Fe3P2O8Cl3 in P-1
functional: r2SCAN+U
computed smallest direct gap: 1.42 eV

CsMn2AsS in I4mm
functional: r2SCAN+rVV10
computed smallest direct gap: 1.07 eV

VLi2NaO4 in I-42m
functional: HSE
computed smallest direct gap: 5.50 eV

La2CdSe4 in I-42d
functional: HSE
computed smallest direct gap: 1.97 eV